Ti2Nb2CN3 (space group P4/mmm), neutral N-on-C antisite, 32-atom cell | r2SCAN+D3(BJ)-ATM | density of states within about 0.4 eV of the Fermi level: 0.434 states/eV per atom
Pt3Pd13 (space group Amm2) | MS-B86bl | density of states within about 0.4 eV of the Fermi level: 1.633 states/eV per atom
BaCaRh2Ge2 (space group P4mm, no. 99), substitutional As impurity at the Ge site (As(Ge)) (site 2 of 2), 1/8 substitution | hybrid DFT (HSE06) (remark: doubtful: the average over energy may be far from the value at the Fermi level itself, and can even change the other way) | density of states within about 0.4 eV of the Fermi level: 0.371 states/eV per atom
Hf2Zr5C3N4 (space group Cm, no. 8) | DFT (r2SCAN) | density of states within about 0.4 eV of the Fermi level: 0.219 states/eV per atom
Nb2VNi (space group Ama2, no. 40) | hybrid DFT (HSE06) | density of states within about 0.4 eV of the Fermi level: 0.846 states/eV per atom | energy of mixing from V3Ni and Nb3Ni in the Pm-3n structure: 43.67 meV/atom
Cu2Si (space group P-62m, no. 189), neutral Cu monovacancy (V(Cu)) (12-fold site), 27 atoms per supercell | DFT (r2SCAN) | density of states within about 0.4 eV of the Fermi level: 0.251 states/eV per atom
Pt3Al (space group Pm-3m), Pd substituting for Al, 25% Pd | hybrid DFT (HSE06) | density of states within about 0.4 eV of the Fermi level: 0.658 states/eV per atom
HfZrCN (space group P4mm, no. 99) | HSE12s | density of states within about 0.4 eV of the Fermi level: 0.196 states/eV per atom
Mg4Ag3 (space group R-3), neutral Ag-on-Mg antisite (next to 6 Ag and 2 Mg), 28-atom cell | hybrid DFT (HSE06) (remark: doubtful) | density of states within about 0.4 eV of the Fermi level: 0.275 states/eV per atom
CoNiB (space group Fdd2), Al substituting for Co, 1 in 8 | hybrid DFT (HSE06) | density of states within about 0.4 eV of the Fermi level: 0.362 states/eV per atom
GdIrIn (space group P31m, no. 157), substitutional Rh impurity at the Ir site (Rh(Ir)) (next to 6 Gd and 3 In), 1/9 substitution | DFT (r2SCAN) | density of states within about 0.4 eV of the Fermi level: 0.622 states/eV per atom | spin polarisation near the Fermi level: 8.51 % | net spin moment of the cell: 64.98 μB | largest spin moment on one atom: 7.133 μB
La2Ag4ZnGa3 (space group P-4m2), neutral Ga vacancy (4-fold site), 30-atom cell | hybrid DFT (HSE06) | density of states within about 0.4 eV of the Fermi level: 0.543 states/eV per atom
CaMg4Au2 (space group P42/mnm), neutral Mg-on-Au antisite, 28-atom cell | revTPSS | density of states within about 0.4 eV of the Fermi level: 0.424 states/eV per atom
Sc2ZnAl3 (space group R-3m) | hybrid DFT (HSE06) | density of states within about 0.4 eV of the Fermi level: 0.502 states/eV per atom
ZrCuGe (space group I4/mmm) | r2SCAN+SOC | density of states within about 0.4 eV of the Fermi level: 0.331 states/eV per atom
Zr5Ga2Sb (space group Fmmm, no. 69) | DFT (r2SCAN) | density of states within about 0.4 eV of the Fermi level: 1.057 states/eV per atom
CrRu5Si4 (space group P4/mmm, no. 123) | DFT (PBEsol) (remark: not the ground state) | density of states within about 0.4 eV of the Fermi level: 0.424 states/eV per atom | spin polarisation near the Fermi level: 21.94 % | largest spin moment on one atom: 1.769 μB
Y4InSe3 (space group I4/mmm), neutral H interstitial, 32-atom cell | DFT (LDA) | density of states within about 0.4 eV of the Fermi level: 0.318 states/eV per atom
Hf2Zr2NbS10 (space group P3m1), Se substituting for S (site 4 of 10), 1 in 30 | HSE06+D3(BJ) | density of states within about 0.4 eV of the Fermi level: 0.154 states/eV per atom
Hf2Se3Te (space group P3m1, no. 156), neutral Te-on-Se antisite (Te(Se)) (site 6 of 6), 36 atoms per supercell | HSE06+D3(BJ) | density of states within about 0.4 eV of the Fermi level: 0.134 states/eV per atom
TaMo3S4Se4 (space group P1) | BEEF-vdW | density of states within about 0.4 eV of the Fermi level: 0.304 states/eV per atom
Ir2RhAl3 (space group P4/mmm, no. 123), neutral Ir monovacancy (V(Ir)), 24 atoms per supercell | hybrid DFT (HSE06) | density of states within about 0.4 eV of the Fermi level: 0.208 states/eV per atom
Zr6BiSb (space group Pm-3, no. 200) | DFT (PBEsol) | density of states within about 0.4 eV of the Fermi level: 1.313 states/eV per atom
Ta2VRh (space group P4_2/mmc, no. 131), substitutional W impurity at the Ta site (W(Ta)), 1/16 substitution | HSE12s | density of states within about 0.4 eV of the Fermi level: 0.599 states/eV per atom